When Cu2InGa3Te8 [F222] is calculated with MACE-MPA-0 (machine-learned potential), the V/N is 31 Å3/atom.